Computed values

When Si_Hf near the a-HfO2/a-InGaZn4O7 interface (site in the amorphous HfO2 film, 5.4 Å off interface 1, CN = 7 (O)) is calculated with DFT-HSE06 (remark: one site in one model; shallow levels aren't counted), the equilibrium charge state over the entire bandgap of amorphous InGaZn4O7 is 0.00 e.

We ran TASK on Zn_i near the a-Al2O3/a-InGaZn4O7 interface (0.7 Å into the amorphous Al2O3 from interface 1, bonded to 4 O at charge +2) (remark: one site in one model; shallow levels aren't counted; includes a wider rearrangement of the stack) and found that its equilibrium charge state over the entire bandgap of amorphous InGaZn4O7 is 2 e.